Computed values

Ti₂Ru₃Ga [P3̄m1], (101̄0) face, 11.1 Å thick by HSE -> WF 4.1 eV
ZrSi₃O₈ [Cmmm] by HSE -> calculated width of the largest electronic gap close to E_F 4.750 eV, calculated highest occupied to lowest unoccupied eigenvalue gap 4.750 eV
Na₂SVO₄F₃ [P1̄], neutral hydrogen at an interstitial site, 44 atoms per supercell by CAM-B3LYP (remark: doubtful) -> calculated width of the largest electronic gap close to E_F 3.537 eV
Pb₄At₇I [Cm] by rVV10 -> conduction-band effective mass 0.20 m0